DFT results

HSE06 hybrid DFT run on BaLa2VN4 (space group Cmcm) finished: calculated band gap = 0.00 eV
r2SCAN meta-GGA run on monoclinic LaInS3 (space group #11) finished: calculated band gap = 1.53 eV
r2SCAN meta-GGA run on monoclinic Pd2Te2Se (space group #11) finished: calculated band gap = 0.00 eV
r2SCAN+rVV10 run on CsRbCeBr6 (space group P-31c) finished: calculated band gap = 1.45 eV